Relaxed structures from a DFT study of CH3 adsorbed on Ir(211) precovered with 9.1 CO per nm²

They can include metastable forms and reference structures, such as a clean host or a free molecule. Learned potentials proposed many of the starting structures, and made any amorphous part.

A slab (C11H3Ir72O10), relaxed in rev-vdW-DF2 with the first 36 atoms held:
96
Lattice="10.5678 0 0 -2.1136 10.3543 0 0 0 25" pbc="T T F"
Ir 9.511 0.863 6
Ir 7.397 2.589 6
Ir 5.284 4.314 6
Ir 3.17 6.04 6
Ir 1.057 7.766 6
Ir -1.057 9.492 6
Ir 3.523 0 6.788
Ir 1.409 1.726 6.788
Ir -0.705 3.451 6.788
Ir 7.75 5.177 6.788
Ir 5.636 6.903 6.788
Ir 3.523 8.629 6.788
Ir 5.988 0.863 7.575
Ir 3.875 2.589 7.575
Ir 1.761 4.314 7.575
Ir -0.352 6.04 7.575
Ir 8.102 7.766 7.575
Ir 5.988 9.492 7.575
Ir 0 0 8.363
Ir 8.454 1.726 8.363
Ir 6.341 3.451 8.363
Ir 4.227 5.177 8.363
Ir 2.114 6.903 8.363
Ir 0 8.629 8.363
Ir 2.466 0.863 9.151
Ir 0.352 2.589 9.151
Ir 8.806 4.314 9.151
Ir 6.693 6.04 9.151
Ir 4.579 7.766 9.151
Ir 2.466 9.492 9.151
Ir 7.045 0 9.938
Ir 4.932 1.726 9.938
Ir 2.818 3.451 9.938
Ir 0.705 5.177 9.938
Ir -1.409 6.903 9.938
Ir 7.045 8.629 9.938
Ir 9.503 0.853 10.709
Ir 7.39 2.584 10.71
Ir 5.281 4.305 10.707
Ir 3.161 6.028 10.704
Ir 1.047 7.758 10.704
Ir -1.058 9.486 10.709
Ir 1.401 1.712 11.51
Ir 9.852 3.439 11.503
Ir 7.736 5.169 11.517
Ir 5.632 6.893 11.475
Ir 3.51 8.627 11.481
Ir 1.4 10.342 11.509
Ir 5.977 0.859 12.297
Ir 3.87 2.578 12.299
Ir 1.757 4.301 12.299
Ir -0.355 6.027 12.299
Ir 8.105 7.753 12.298
Ir 6 9.493 12.29
Ir 8.445 1.723 13.049
Ir 6.325 3.447 13.045
Ir 8.454 10.342 13.041
Ir 4.211 5.184 13.073
Ir 2.126 6.902 13.061
Ir 0.009 8.609 13.059
Ir 4.567 7.758 13.754
Ir 2.483 9.431 13.873
Ir 2.452 0.79 13.971
Ir 0.314 2.544 13.959
Ir 8.76 4.278 13.96
Ir 6.612 6.015 13.989
Ir 4.98 1.757 14.597
Ir 2.826 3.447 14.602
Ir 0.758 5.237 14.592
Ir -1.399 6.918 14.602
Ir 7.07 8.669 14.589
Ir 4.928 10.329 14.595
C 2.154 0.263 15.719
C -0.101 2.083 15.705
C 8.321 3.938 15.727
C 5.969 5.783 15.713
C 2.285 8.71 15.865
H 1.304 8.234 15.955
H 3.064 7.967 16.098
C 5.294 2.143 16.391
C 1.177 5.62 16.365
C 7.396 9.009 16.393
C 2.781 3.353 16.464
C -1.348 6.884 16.465
C 4.905 10.269 16.456
H 2.368 9.546 16.568
O -0.341 1.815 16.802
O 8.055 3.775 16.839
O 5.556 5.668 16.785
O -0.138 10.311 16.817
O 1.481 5.921 17.44
O 5.522 2.425 17.489
O 7.618 9.259 17.499
O 2.709 3.249 17.612
O -1.339 6.837 17.619
O 4.866 10.21 17.609

A slab (C11H3Ir72O10), relaxed in rev-vdW-DF2 with the first 36 atoms held:
96
Lattice="10.5678 0 0 -2.1136 10.3543 0 0 0 25" pbc="T T F"
Ir 9.511 0.863 6
Ir 7.397 2.589 6
Ir 5.284 4.314 6
Ir 3.17 6.04 6
Ir 1.057 7.766 6
Ir -1.057 9.492 6
Ir 3.523 0 6.788
Ir 1.409 1.726 6.788
Ir -0.705 3.451 6.788
Ir 7.75 5.177 6.788
Ir 5.636 6.903 6.788
Ir 3.523 8.629 6.788
Ir 5.988 0.863 7.575
Ir 3.875 2.589 7.575
Ir 1.761 4.314 7.575
Ir -0.352 6.04 7.575
Ir 8.102 7.766 7.575
Ir 5.988 9.492 7.575
Ir 0 0 8.363
Ir 8.454 1.726 8.363
Ir 6.341 3.451 8.363
Ir 4.227 5.177 8.363
Ir 2.114 6.903 8.363
Ir 0 8.629 8.363
Ir 2.466 0.863 9.151
Ir 0.352 2.589 9.151
Ir 8.806 4.314 9.151
Ir 6.693 6.04 9.151
Ir 4.579 7.766 9.151
Ir 2.466 9.492 9.151
Ir 7.045 0 9.938
Ir 4.932 1.726 9.938
Ir 2.818 3.451 9.938
Ir 0.705 5.177 9.938
Ir -1.409 6.903 9.938
Ir 7.045 8.629 9.938
Ir 9.502 0.851 10.704
Ir 7.387 2.582 10.704
Ir 5.283 4.309 10.71
Ir 3.162 6.03 10.71
Ir 1.049 7.761 10.711
Ir -1.059 9.482 10.707
Ir 1.405 1.716 11.474
Ir 9.851 3.45 11.482
Ir 7.74 5.165 11.508
Ir 5.628 6.889 11.51
Ir 3.512 8.617 11.502
Ir 1.395 10.347 11.517
Ir 5.986 0.85 12.299
Ir 3.878 2.576 12.298
Ir 1.773 4.317 12.29
Ir -0.364 6.037 12.297
Ir 8.097 7.756 12.299
Ir 5.984 9.479 12.299
Ir 4.227 5.165 13.041
Ir 2.105 6.9 13.048
Ir -0.016 8.624 13.045
Ir 10.552 0.007 13.072
Ir 8.467 1.724 13.061
Ir 6.349 3.432 13.059
Ir 0.341 2.581 13.755
Ir 8.824 4.254 13.872
Ir 2.385 0.839 13.989
Ir 6.679 5.969 13.972
Ir 4.541 7.722 13.961
Ir 2.42 9.455 13.958
Ir 7.096 0.061 14.593
Ir 4.938 1.74 14.603
Ir 2.845 3.495 14.59
Ir 0.701 5.152 14.595
Ir -1.361 6.934 14.598
Ir 7.054 8.627 14.601
C 1.741 0.609 15.712
C 6.387 5.449 15.723
C 4.133 7.269 15.71
C 1.974 9.11 15.724
C 8.619 3.529 15.861
H 7.634 3.061 15.953
H 9.391 2.779 16.091
C 7.501 0.447 16.369
C 3.186 3.854 16.387
C -1.048 7.31 16.394
C 4.971 1.698 16.466
C 0.679 5.078 16.456
C 7.014 8.545 16.463
H 8.71 4.364 16.564
O 1.327 0.493 16.785
O 6.215 5.148 16.824
O 3.897 7.007 16.809
O 1.706 8.944 16.834
O 7.795 0.75 17.446
O 3.42 4.116 17.487
O -0.819 7.582 17.494
O 4.964 1.643 17.621
O 0.641 5.006 17.609
O 6.946 8.447 17.613

A slab (C11H3Ir72O10), relaxed in rev-vdW-DF2 with the first 36 atoms held:
96
Lattice="10.5678 0 0 -2.1136 10.3543 0 0 0 25" pbc="T T F"
Ir 9.511 0.863 6
Ir 7.397 2.589 6
Ir 5.284 4.314 6
Ir 3.17 6.04 6
Ir 1.057 7.766 6
Ir -1.057 9.492 6
Ir 3.523 0 6.788
Ir 1.409 1.726 6.788
Ir -0.705 3.451 6.788
Ir 7.75 5.177 6.788
Ir 5.636 6.903 6.788
Ir 3.523 8.629 6.788
Ir 5.988 0.863 7.575
Ir 3.875 2.589 7.575
Ir 1.761 4.314 7.575
Ir -0.352 6.04 7.575
Ir 8.102 7.766 7.575
Ir 5.988 9.492 7.575
Ir 0 0 8.363
Ir 8.454 1.726 8.363
Ir 6.341 3.451 8.363
Ir 4.227 5.177 8.363
Ir 2.114 6.903 8.363
Ir 0 8.629 8.363
Ir 2.466 0.863 9.151
Ir 0.352 2.589 9.151
Ir 8.806 4.314 9.151
Ir 6.693 6.04 9.151
Ir 4.579 7.766 9.151
Ir 2.466 9.492 9.151
Ir 7.045 0 9.938
Ir 4.932 1.726 9.938
Ir 2.818 3.451 9.938
Ir 0.705 5.177 9.938
Ir -1.409 6.903 9.938
Ir 7.045 8.629 9.938
Ir 9.502 0.851 10.704
Ir 7.387 2.583 10.705
Ir 5.284 4.308 10.711
Ir 3.163 6.03 10.708
Ir 1.049 7.761 10.709
Ir -1.061 9.482 10.706
Ir 1.406 1.716 11.479
Ir 9.849 3.449 11.483
Ir 7.742 5.168 11.513
Ir 5.628 6.887 11.506
Ir 3.513 8.618 11.506
Ir 1.395 10.345 11.51
Ir 5.979 0.855 12.299
Ir 3.878 2.578 12.297
Ir 1.769 4.321 12.289
Ir -0.368 6.04 12.298
Ir 8.088 7.762 12.299
Ir 5.981 9.48 12.3
Ir 2.107 6.901 13.036
Ir 10.553 0.011 13.059
Ir 8.462 1.72 13.073
Ir 6.356 3.433 13.053
Ir 4.227 5.163 13.051
Ir -0.017 8.623 13.051
Ir 0.343 2.58 13.756
Ir 8.837 4.249 13.883
Ir 2.388 0.832 13.98
Ir 6.68 5.971 13.966
Ir 4.55 7.711 13.963
Ir 2.413 9.453 13.963
Ir 7.042 0.001 14.598
Ir 4.968 1.783 14.599
Ir 2.808 3.461 14.594
Ir 0.736 5.203 14.58
Ir -1.393 6.905 14.603
Ir 7.094 8.685 14.598
C 1.858 0.612 15.74
C 6.443 5.472 15.732
C 4.158 7.192 15.697
C 1.916 9.034 15.698
C 8.769 3.467 15.866
H 7.822 2.929 15.987
H 9.592 2.755 16.056
C 5.276 2.143 16.399
C 0.948 5.55 16.399
C 7.345 9.173 16.377
C 2.821 3.487 16.459
C -1.43 7.017 16.462
C 4.8 10.252 16.457
H 8.848 4.287 16.59
O 1.544 0.527 16.848
O 6.326 5.187 16.844
O 3.925 6.886 16.786
O 1.606 8.794 16.784
O 5.513 2.405 17.5
O 1.116 5.792 17.516
O 7.536 9.521 17.463
O 2.813 3.477 17.614
O 9.104 7.06 17.616
O 4.676 10.125 17.599

A slab (C11H3Ir72O10), relaxed in rev-vdW-DF2 with the first 36 atoms held:
96
Lattice="10.5678 0 0 -2.1136 10.3543 0 0 0 25" pbc="T T F"
Ir 9.511 0.863 6
Ir 7.397 2.589 6
Ir 5.284 4.314 6
Ir 3.17 6.04 6
Ir 1.057 7.766 6
Ir -1.057 9.492 6
Ir 3.523 0 6.788
Ir 1.409 1.726 6.788
Ir -0.705 3.451 6.788
Ir 7.75 5.177 6.788
Ir 5.636 6.903 6.788
Ir 3.523 8.629 6.788
Ir 5.988 0.863 7.575
Ir 3.875 2.589 7.575
Ir 1.761 4.314 7.575
Ir -0.352 6.04 7.575
Ir 8.102 7.766 7.575
Ir 5.988 9.492 7.575
Ir 0 0 8.363
Ir 8.454 1.726 8.363
Ir 6.341 3.451 8.363
Ir 4.227 5.177 8.363
Ir 2.114 6.903 8.363
Ir 0 8.629 8.363
Ir 2.466 0.863 9.151
Ir 0.352 2.589 9.151
Ir 8.806 4.314 9.151
Ir 6.693 6.04 9.151
Ir 4.579 7.766 9.151
Ir 2.466 9.492 9.151
Ir 7.045 0 9.938
Ir 4.932 1.726 9.938
Ir 2.818 3.451 9.938
Ir 0.705 5.177 9.938
Ir -1.409 6.903 9.938
Ir 7.045 8.629 9.938
Ir 9.504 0.853 10.705
Ir 7.39 2.58 10.707
Ir 5.283 4.309 10.704
Ir 3.172 6.038 10.693
Ir 1.056 7.765 10.702
Ir -1.063 9.482 10.706
Ir 1.4 1.708 11.498
Ir 9.851 3.437 11.499
Ir 7.743 5.163 11.503
Ir 5.626 6.895 11.509
Ir 3.515 8.608 11.514
Ir 1.402 10.346 11.503
Ir 5.972 0.859 12.31
Ir 3.862 2.584 12.302
Ir 1.751 4.304 12.276
Ir -0.355 6.046 12.269
Ir 8.107 7.736 12.312
Ir 5.989 9.487 12.305
Ir 8.444 1.715 13.04
Ir 6.339 3.438 13.049
Ir 4.22 5.172 13.039
Ir 2.1 6.879 13.048
Ir -0.005 8.619 13.044
Ir 8.448 10.338 13.04
Ir 8.798 4.281 13.948
Ir 2.434 0.82 13.96
Ir 0.31 2.525 13.954
Ir 6.661 5.99 13.961
Ir 4.564 7.737 13.963
Ir 2.436 9.445 13.957
Ir 2.825 3.498 14.537
Ir 7.09 0.06 14.604
Ir 4.945 1.772 14.611
Ir 0.773 5.157 14.556
Ir -1.345 6.925 14.601
Ir 7.105 8.67 14.603
C 6.156 5.414 15.647
C 2.114 0.385 15.731
C -0.105 2.016 15.682
C 8.467 3.919 15.737
C 2.025 8.872 15.669
C 4.394 7.5 15.793
C 1.846 4.715 16.296
C 7.229 0.354 16.439
C 4.823 2.108 16.437
H 2.695 3.895 16.378
C -0.858 6.828 16.398
C 7.412 8.791 16.438
O 5.826 5.057 16.694
H 2.341 5.609 16.699
O 1.783 8.506 16.737
O 1.939 0.14 16.846
O 10.209 1.707 16.766
O 8.29 3.727 16.862
O 4.328 7.4 16.942
H 1.119 4.298 17.012
O -0.598 6.789 17.527
O 7.333 0.55 17.574
O 4.747 2.304 17.576
O 7.6 8.889 17.575

A slab (C10Ir72O10), relaxed in rev-vdW-DF2 with the first 36 atoms held:
92
Lattice="10.5678 0 0 -2.1136 10.3543 0 0 0 25" pbc="T T F"
Ir 9.511 0.863 6
Ir 7.397 2.589 6
Ir 5.284 4.314 6
Ir 3.17 6.04 6
Ir 1.057 7.766 6
Ir -1.057 9.492 6
Ir 3.523 0 6.788
Ir 1.409 1.726 6.788
Ir -0.705 3.451 6.788
Ir 7.75 5.177 6.788
Ir 5.636 6.903 6.788
Ir 3.523 8.629 6.788
Ir 5.988 0.863 7.575
Ir 3.875 2.589 7.575
Ir 1.761 4.314 7.575
Ir -0.352 6.04 7.575
Ir 8.102 7.766 7.575
Ir 5.988 9.492 7.575
Ir 0 0 8.363
Ir 8.454 1.726 8.363
Ir 6.341 3.451 8.363
Ir 4.227 5.177 8.363
Ir 2.114 6.903 8.363
Ir 0 8.629 8.363
Ir 2.466 0.863 9.151
Ir 0.352 2.589 9.151
Ir 8.806 4.314 9.151
Ir 6.693 6.04 9.151
Ir 4.579 7.766 9.151
Ir 2.466 9.492 9.151
Ir 7.045 0 9.938
Ir 4.932 1.726 9.938
Ir 2.818 3.451 9.938
Ir 0.705 5.177 9.938
Ir -1.409 6.903 9.938
Ir 7.045 8.629 9.938
Ir 9.502 0.851 10.715
Ir 7.388 2.577 10.715
Ir 5.281 4.304 10.709
Ir 3.163 6.024 10.7
Ir 1.043 7.755 10.7
Ir -1.066 9.486 10.709
Ir 1.402 1.712 11.517
Ir 9.853 3.438 11.506
Ir 7.738 5.167 11.517
Ir 5.636 6.885 11.474
Ir 3.517 8.621 11.459
Ir 1.391 10.351 11.474
Ir 5.989 0.875 12.294
Ir 3.868 2.581 12.301
Ir 1.756 4.306 12.297
Ir -0.359 6.033 12.297
Ir 8.096 7.757 12.302
Ir 6 9.494 12.294
Ir 8.447 1.716 13.063
Ir 6.328 3.447 13.05
Ir 4.209 5.186 13.074
Ir 2.126 6.917 13.075
Ir 0.013 8.612 13.074
Ir 8.453 10.34 13.051
Ir 4.542 7.754 13.751
Ir 2.462 9.451 13.751
Ir 2.459 0.78 13.984
Ir 0.324 2.545 13.958
Ir 8.771 4.279 13.957
Ir 6.614 6.015 13.984
Ir 4.972 1.749 14.592
Ir 2.831 3.456 14.6
Ir 0.784 5.274 14.601
Ir -1.404 6.92 14.6
Ir 7.057 8.669 14.592
Ir 4.855 10.261 14.624
C 2.332 0.129 15.716
C 0.019 2.06 15.721
C 8.376 3.902 15.729
C 6.002 5.759 15.716
C 1.403 6.009 16.192
C 5.314 2.08 16.395
C 7.292 9.048 16.403
C 4.557 9.91 16.429
C 2.823 3.521 16.464
C -1.312 6.939 16.462
O -0.135 1.768 16.827
O 8.136 3.708 16.841
O 5.614 5.622 16.795
O 0.162 10.075 16.795
O 1.855 6.548 17.11
O 5.555 2.315 17.5
O 7.458 9.313 17.515
O 4.331 9.644 17.529
O 2.796 3.552 17.619
O -1.256 6.935 17.617
